First-principles data

isolated neutral Al–Pd atom pair, lowest-energy state found, classical scattering from the repulsive branch, as a function of c.m. collision energy; scalar-relativistic r2SCAN (remark: not checked against measurements); momentum-transport cross section for collisions at 100 eV 3.59 Å²; momentum-transport cross section for collisions at 300 eV 2.21 Å²; momentum-transport cross section for collisions at 1000 eV 1.10 Å²; momentum-transport cross section for collisions at 3000 eV 0.528 Å²
wurtzite AlN (space group P63mc), vacancy of Al next to interstitial H, charge 0, Cs symmetry, local vibrational mode: the highest of 3, mainly a stretch of N-H; RPBE at r2SCAN's lattice (remark: the ground state's spin is unsure); ν_harm 3306 cm^-1